r²SCAN gives C14 ZrFe2 (P63/mmc) (at 4.5 GPa) a DOS near EF (about ±0.4 eV) of 0.552 states/eV per atom, a spin polarization P close to the Fermi level of -1.47 % and a highest spin magnetic moment among all atomic sites of 2.487 μ_B. Experimentally, ZrFe2 (MgCu2 type, Fd-3m) at ambient pressure has an ordered moment of 1.56 μB (for Fe).

r²SCAN predicts that tetragonal barium tantalum titanium oxide (Ba3TaTi2O9) (P4/mmm, #123) (-1% biaxial strain in the (001) plane) has a DOS near EF (about ±0.4 eV) of 0.189 states/eV per atom, a strain energy per atom of 3.336 meV atom⁻¹ and an average in-plane stress (tensile positive) of -3.850 GPa.

GFN1-xTB (tight binding) gives trigonal GeSi3C3Sn (P3m1, #156) (+2% biaxial strain in the (0001) plane, other dimensions held) a DOS near EF (about ±0.4 eV) of 0.120 states/eV per atom, a strain energy per atom of 13.24 meV atom⁻¹ and an average in-plane stress (tensile positive) of 7.174 GPa.

GGA-PBE predicts that Co2Ni3Si10 (I4/mmm) (-1.5% biaxial strain in the (001) plane) has a DOS near EF (about ±0.4 eV) of 0.204 states/eV per atom.

GGA-PBE predicts that MoRe3S4Te4 (R3m) (-3% biaxial strain in the (0001) plane) has a DOS near EF (about ±0.4 eV) of 0.229 states/eV per atom, a strain energy per atom of 18.11 meV atom⁻¹ and an average in-plane stress (tensile positive) of -4.493 GPa.

PBEsol+U predicts that trigonal copper cadmium tin oxide (Cu2CdSnO4) (P-31m, #162) has a DOS near EF (about ±0.4 eV) of 0.135 states/eV per atom.

r2SCAN+rVV10 predicts that trigonal GeInGa3Te7 (P3m1, #156) has a DOS near EF (about ±0.4 eV) of 0.351 states/eV per atom.

r²SCAN gives tetragonal ordered Hf2WSi0.5Ge0.5O8 (P-4m2, #115) a DOS near EF (about ±0.4 eV) of 0.371 states/eV per atom.

revPBE predicts that monoclinic ruthenium cobalt nickel silicide (RuCo2NiSi8) (C2/m, #12) (remark: doubtful: the average over energy may be far from the value at the Fermi level itself, and can even change the other way) has a DOS near EF (about ±0.4 eV) of 0.391 states/eV per atom.

LDA predicts that hexagonal AlBAs2 (P-6m2, #187) has a DOS near EF (about ±0.4 eV) of 0.365 states/eV per atom.

LDA gives L10 CoPt (P4/mmm) (no spin) a DOS near EF (about ±0.4 eV) of 2.094 states/eV per atom.

r2SCAN+rVV10 predicts that trigonal Ti-Ta compound Ti2Ta (P3m1, #156) (remark: doubtful: this method may have relaxed the cell to another structure than the given one) has a DOS near EF (about ±0.4 eV) of 1.147 states/eV per atom.

AM05 gives trigonal Co7Ge2Si2 (P3m1, #156) a DOS near EF (about ±0.4 eV) of 1.065 states/eV per atom, a spin polarization P close to the Fermi level of -15.11 % and a highest spin magnetic moment among all atomic sites of 0.637 μ_B.

vdW-DF-C09 predicts that Al8BC5 (R-3m) (-0.8% uniaxial strain along [0001]) (remark: doubtful) has a DOS near EF (about ±0.4 eV) of 0.177 states/eV per atom.

TPSS predicts that monoclinic LiVSSe (Cm, #8) has a DOS near EF (about ±0.4 eV) of 0.557 states/eV per atom and a highest spin magnetic moment among all atomic sites of 1.542 μ_B.

GGA-PBEsol predicts that monoclinic cobalt palladium nickel silicide (CoPdNi2Si8) (Cm, #8) (-0.8% biaxial strain in the (001) plane) has a DOS near EF (about ±0.4 eV) of 0.221 states/eV per atom, a strain energy per atom of 1.103 meV atom⁻¹ and an average in-plane stress (tensile positive) of -1.509 GPa.